Simulation summary

Ti₂Se₃ [C2/m, No. 12]
functional: DFT-r2SCAN
minimum Ti–Se interatomic distance: 2.52 Å

Sr₂PtIn₆ [P3̄m1, No. 164]
functional: DFT-r2SCAN
minimum Pt–In interatomic distance: 2.77 Å
minimum Sr–In interatomic distance: 3.43 Å

Sr₃Lu(BO₃)₃ [R3̄, No. 148]
functional: DFT-r2SCAN
minimum B–O interatomic distance: 1.36 Å
minimum Lu–O interatomic distance: 2.18 Å
minimum Sr–O interatomic distance: 2.48 Å

La₂Zn₃Al₆ [P6̄2m, No. 189]
functional: DFT-r2SCAN
minimum Zn–Al interatomic distance: 2.52 Å
minimum La–Zn interatomic distance: 3.25 Å

Ba2CuAl [Amm2]
functional: DFT-r2SCAN
minimum Cu–Al interatomic distance: 2.42 Å
minimum Ba–Al interatomic distance: 3.38 Å
minimum Ba–Cu interatomic distance: 3.41 Å

Ag₃P₁₁ [Cm, No. 8]
functional: DFT-r2SCAN
nearest-neighbour P–P distance: 2.18 Å
minimum Ag–P interatomic distance: 2.48 Å

Ho₃Pt₄ [R3̄, No. 148]
functional: DFT-r2SCAN
minimum Ho–Pt interatomic distance: 2.83 Å
nearest-neighbour Pt–Pt distance: 2.84 Å

Ag₃ReBr₆Cl₂ [C2/m, No. 12]
functional: r²SCAN+rVV10
minimum Re–Br interatomic distance: 2.49 Å
minimum Ag–Cl interatomic distance: 2.51 Å

Fe₃Ir [R3̄m, No. 166]
functional: DFT-r2SCAN
nearest-neighbour Fe–Fe distance: 2.53 Å
minimum Fe–Ir interatomic distance: 2.53 Å

YSc2P3 [Immm]
functional: DFT-r2SCAN
minimum Sc–P interatomic distance: 2.66 Å
minimum Y–P interatomic distance: 2.73 Å

Y2Co3Al [P63/mmc]
functional: DFT-r2SCAN
nearest-neighbour Co–Co distance: 2.50 Å
minimum Co–Al interatomic distance: 2.66 Å
minimum Y–Co interatomic distance: 3.03 Å

Cs₁₃Nb₂In₆As₁₀ [P1̄, No. 2]
functional: r²SCAN+rVV10
minimum Nb–As interatomic distance: 2.38 Å
minimum In–As interatomic distance: 2.78 Å
minimum Cs–As interatomic distance: 3.46 Å
minimum Cs–In interatomic distance: 3.70 Å

Ac₃Mg₂TaO₉ [P3̄m1, No. 164]
functional: DFT-r2SCAN
minimum Ta–O interatomic distance: 1.97 Å
minimum Mg–O interatomic distance: 2.02 Å
minimum Ac–O interatomic distance: 2.62 Å

Ho₂OSeF₂ [P6₃/m, No. 176]
functional: DFT-r2SCAN
minimum Ho–O interatomic distance: 2.23 Å
minimum Ho–F interatomic distance: 2.32 Å
minimum Ho–Se interatomic distance: 2.99 Å

MnP₅O₁₅ [P2₁/m, No. 11]
functional: r²SCAN+U+rVV10
minimum P–O interatomic distance: 1.45 Å
minimum Mn–O interatomic distance: 1.85 Å

Sc₅ZrP₆ [C2/m, No. 12]
functional: DFT-r2SCAN
minimum Sc–P interatomic distance: 2.65 Å
minimum Zr–P interatomic distance: 2.65 Å

CsMgZnCl5 [C2/c]
functional: r²SCAN+rVV10
minimum Zn–Cl interatomic distance: 2.27 Å
minimum Mg–Cl interatomic distance: 2.39 Å
minimum Cs–Cl interatomic distance: 3.30 Å

Ag₂Au₉Sn [P4/mmm, No. 123]
functional: DFT-r2SCAN
minimum Ag–Au interatomic distance: 2.90 Å
nearest-neighbour Au–Au distance: 2.90 Å
minimum Au–Sn interatomic distance: 2.95 Å

Ba4ZrV3O12 [C2]
functional: r²SCAN+U
minimum V–O interatomic distance: 1.84 Å
minimum Zr–O interatomic distance: 2.04 Å
minimum Ba–O interatomic distance: 2.73 Å

SrMgZn₁₇ [R3m, No. 160]
functional: DFT-r2SCAN
nearest-neighbour Zn–Zn distance: 2.56 Å
minimum Mg–Zn interatomic distance: 3.06 Å
minimum Sr–Zn interatomic distance: 3.19 Å

LaCe2Pd4Ge2Si2 [Immm]
functional: DFT-r2SCAN
minimum Pd–Si interatomic distance: 2.40 Å
minimum Pd–Ge interatomic distance: 2.51 Å
minimum Ce–Ge interatomic distance: 3.19 Å
minimum La–Ge interatomic distance: 3.27 Å

C₁₄H₁₈Br₂N₂Pd [P1̄, No. 2]
functional: r²SCAN+rVV10
minimum H–C interatomic distance: 1.08 Å
minimum N–C interatomic distance: 1.35 Å
minimum N–Pd interatomic distance: 2.04 Å
minimum Pd–Br interatomic distance: 2.47 Å

Rb₃Er(PO₄)₂ [P3̄m1, No. 164]
functional: DFT-r2SCAN
minimum P–O interatomic distance: 1.51 Å
minimum Er–O interatomic distance: 2.22 Å
minimum Rb–O interatomic distance: 2.72 Å

ZrSi₂ (zirconium disilicide) [Pnma, No. 62]
functional: DFT-r2SCAN
nearest-neighbour Si–Si distance: 2.43 Å
minimum Zr–Si interatomic distance: 2.75 Å

Sr₂AuN [R3m, No. 160]
functional: DFT-r2SCAN
minimum Sr–N interatomic distance: 2.61 Å
minimum Sr–Au interatomic distance: 3.25 Å

Zr₃NbPd₂ [P4/mmm, No. 123]
functional: DFT-r2SCAN
minimum Zr–Pd interatomic distance: 2.86 Å
minimum Zr–Nb interatomic distance: 2.96 Å

HfPdAu₄ [C2/m, No. 12]
functional: DFT-r2SCAN
nearest-neighbour Au–Au distance: 2.82 Å
minimum Hf–Pd interatomic distance: 2.82 Å

MgCoZn₁₁ [C2/m, No. 12]
functional: DFT-r2SCAN
minimum Co–Zn interatomic distance: 2.49 Å
nearest-neighbour Zn–Zn distance: 2.50 Å
minimum Mg–Zn interatomic distance: 3.00 Å

NaSr₃Br₇ [Cmcm, No. 63]
functional: r²SCAN+rVV10
minimum Na–Br interatomic distance: 2.81 Å
minimum Sr–Br interatomic distance: 3.05 Å

ZrMnP [P2₁/m, No. 11]
functional: DFT-r2SCAN
minimum Mn–P interatomic distance: 2.39 Å
minimum Zr–P interatomic distance: 2.68 Å

La₂Fe₂C₂N [C2/m, No. 12]
functional: DFT-r2SCAN
minimum Fe–N interatomic distance: 1.90 Å
minimum Fe–C interatomic distance: 2.01 Å
minimum La–N interatomic distance: 2.54 Å

RbBa2NpO5 [Immm]
functional: r²SCAN+U
minimum Np–O interatomic distance: 2.13 Å
minimum Ba–O interatomic distance: 2.60 Å
minimum Rb–O interatomic distance: 3.28 Å